First-principles data

With PBEsol on HSE06 geometries, we obtain for a zinc-on-aluminum substitution in alpha-aluminum oxide (charge +1, spin 1, about C3 symmetry, nucleus: O with 4 Al at 1.86 to 1.99 Å, 3.81 Å from the atom with the most spin, mean of 3 alike) an isotropic ¹⁷O hyperfine coupling a of -1.63 MHz, an axial ¹⁷O hyperfine coupling b (A∥ = a + 2b) of -2.59 MHz, a quadrupole coupling eQVzz/h of ¹⁷O of 2.24 MHz and a net spin on the atom (in its Voronoi cell) of 0.032 electrons. With DD-PBE0 on HSE06 geometries, we obtain for a gallium antisite on the zinc site neighboring a zinc vacancy defect in IGZO (No. 10) (Ga and Zn ordered in rows, charge 0, spin 1/2, about Cs symmetry, nucleus: O with 1 Zn at 2.02 Å and 3 In at 2.15 to 2.19 Å, 2.71 Å from the atom with the most spin) (remark: this charge is never the stable one) an isotropic ¹⁷O hyperfine coupling a of -3.80 MHz, an axial ¹⁷O hyperfine coupling b (A∥ = a + 2b) of -10.6 MHz and a net spin on the atom (in its Voronoi cell) of 0.057 electrons. Calculations on an oxygen vacancy defect neighboring a zirconium vacancy defect in ordered Hf0.5Zr0.5O2 (No. 7) (polar orthorhombic phase, Hf and Zr in alternate (001) planes, charge -3, spin 1/2, on the O site with 1 Hf and 2 Zr at a mean 2.11 Å, about C1 symmetry, nucleus: O with 1 Zr at 1.92 Å and 1 Hf at 2.00 Å, 4.85 Å from the atom with the most spin) with HSE06 yield an isotropic ¹⁷O hyperfine coupling a of -9.36 MHz, an axial ¹⁷O hyperfine coupling b (A∥ = a + 2b) of -1.35 MHz, a quadrupole coupling eQVzz/h of ¹⁷O of -0.90 MHz, a field-gradient asymmetry η of 0.65, a net spin on the atom (in its Voronoi cell) of 0.035 electrons and a net s spin on the atom (in its PAW sphere) of 0.001 electrons. Calculations on a lanthanum-on-zirconium substitution in m-zirconium dioxide (charge +1, spin 1, about C1 symmetry, nucleus: O with 1 O at 2.11 Å and 4 Zr at 2.22 to 2.45 Å, 2.11 Å from the atom with the most spin) with HSE06 (remark: a lower, rearranged state exists) yield an isotropic ¹⁷O hyperfine coupling a of -36.3 MHz, an axial ¹⁷O hyperfine coupling b (A∥ = a + 2b) of -36.4 MHz, a quadrupole coupling eQVzz/h of ¹⁷O of -7.21 MHz, a field-gradient asymmetry η of 0.04, a net spin on the atom (in its Voronoi cell) of 0.450 electrons and a net s spin on the atom (in its PAW sphere) of 0.012 electrons. With PBEsol on HSE06 geometries, we obtain for O on N's site next to a vacancy of Si in Si2N2O (Cmc21) (charge -2, spin 1/2, about C1 symmetry, nucleus: O with 2 Si at 1.63 to 1.67 Å, 2.63 Å from the atom with the most spin) an isotropic ¹⁷O hyperfine coupling a of -1.93 MHz, an axial ¹⁷O hyperfine coupling b (A∥ = a + 2b) of -2.08 MHz, a quadrupole coupling eQVzz/h of ¹⁷O of -5.63 MHz and a net spin on the atom (in its Voronoi cell) of 0.010 electrons. Calculations on a boron-on-silicon substitution neighboring copper in an interstitial position in quartz (silica) (No. 154) (charge -1, spin 1/2, about C2 symmetry, nucleus: O with 2 Si at 1.61 to 1.62 Å, 4.61 Å from the atom with the most spin, mean of 2 alike) with HSE06 (remark: this charge is never the stable one) yield an isotropic ¹⁷O hyperfine coupling a of -4.48 MHz, an axial ¹⁷O hyperfine coupling b (A∥ = a + 2b) of -1.17 MHz, a quadrupole coupling eQVzz/h of ¹⁷O of -4.86 MHz, a field-gradient asymmetry η of 0.33, a net spin on the atom (in its Voronoi cell) of 0.007 electrons and a net p spin on the atom (in its PAW sphere) of 0.004 electrons. Calculations on a titanium-on-hafnium substitution in baddeleyite-type hafnia (charge +1, spin 1/2, about C1 symmetry, nucleus: O with 1 Ti at 2.07 Å and 2 Hf at 2.23 to 2.27 Å, with the most spin) with r2SCAN on HSE06 geometries (remark: in a test radical the isotropic part was over 25% off the all-electron value) yield an isotropic ¹⁷O hyperfine coupling a of -84.4 MHz and an axial ¹⁷O hyperfine coupling b (A∥ = a + 2b) of -104 MHz. With DD-PBE0 on HSE06 geometries, we obtain for a nitrogen-on-oxygen substitution neighboring an oxygen vacancy defect in wurtzite zinc oxide (No. 186) (charge +2, spin 1/2, about Cs symmetry, nucleus: O with 4 Zn at 1.94 to 1.97 Å, 3.29 Å from the atom with the most spin, mean of 2 alike) an isotropic ¹⁷O hyperfine coupling a of -0.29 MHz, an axial ¹⁷O hyperfine coupling b (A∥ = a + 2b) of -2.18 MHz, a quadrupole coupling eQVzz/h of ¹⁷O of 0.33 MHz and a net spin on the atom (in its Voronoi cell) of 0.010 electrons. With PBEsol on HSE06 geometries, we obtain for Ga on Ti's site in rutile TiO2 (P42/mnm) (charge 0, spin 1/2, about C1 symmetry, nucleus: O with 1 Ga at 2.04 Å and 2 Ti at 2.14 Å, with the most spin) an isotropic ¹⁷O hyperfine coupling a of -20.7 MHz, an axial ¹⁷O hyperfine coupling b (A∥ = a + 2b) of -77.0 MHz, a quadrupole coupling eQVzz/h of ¹⁷O of -6.33 MHz and a net spin on the atom (in its Voronoi cell) of 0.535 electrons. With PBEsol on HSE06 geometries, we obtain for a magnesium vacancy defect in B1 magnesium oxide (charge +1, spin 3/2, about C2v symmetry, nucleus: O with 6 Mg at 2.07 to 2.15 Å, 2.95 Å from the atom with the most spin, mean of 4 alike) (remark: HSE06, which gave the structure, may spread the hole too far) an isotropic ¹⁷O hyperfine coupling a of -0.33 MHz, an axial ¹⁷O hyperfine coupling b (A∥ = a + 2b) of -2.02 MHz, a quadrupole coupling eQVzz/h of ¹⁷O of -0.66 MHz and a net spin on the atom (in its Voronoi cell) of 0.039 electrons. With PBEsol on HSE06 geometries, we obtain for Al on Sn's site in rutile SnO2 (P42/mnm) (charge 0, spin 1/2, about C2v symmetry, nucleus: O with 1 Al at 1.95 Å and 2 Sn at 2.06 to 2.07 Å, 2.74 Å from the atom with the most spin, mean of 4 alike) an isotropic ¹⁷O hyperfine coupling a of -2.70 MHz, an axial ¹⁷O hyperfine coupling b (A∥ = a + 2b) of -9.56 MHz, a quadrupole coupling eQVzz/h of ¹⁷O of 4.74 MHz and a net spin on the atom (in its Voronoi cell) of 0.061 electrons. With HSE06, we obtain for an aluminum-on-germanium substitution in rutile germania (No. 136) (charge 0, spin 1/2, about Cs symmetry, nucleus: O with 3 Ge at 1.89 to 1.90 Å, 2.66 Å from the atom with the most spin, mean of 2 alike) an isotropic ¹⁷O hyperfine coupling a of -2.63 MHz, an axial ¹⁷O hyperfine coupling b (A∥ = a + 2b) of -5.11 MHz, a quadrupole coupling eQVzz/h of ¹⁷O of 7.63 MHz, a field-gradient asymmetry η of 0.19, a net spin on the atom (in its Voronoi cell) of 0.025 electrons and a net s spin on the atom (in its PAW sphere) of 0.001 electrons. With DD-PBE0 on HSE06 geometries, we obtain for As on Si's site next to interstitial O in 4H-SiC (P63mc) (4H polytype, charge 0, spin 1/2, on the quasi-cubic site of Si, about C1 symmetry, nucleus: O with 1 C at 1.38 Å and 2 Si at 1.63 to 2.06 Å, part of the defect, 1.63 Å from the atom with the most spin) (remark: this charge is never the stable one; probably depends on the cell's size) an isotropic ¹⁷O hyperfine coupling a of -40.4 MHz, an axial ¹⁷O hyperfine coupling b (A∥ = a + 2b) of -0.40 MHz, a quadrupole coupling eQVzz/h of ¹⁷O of -9.02 MHz and a net spin on the atom (in its Voronoi cell) of 0.010 electrons.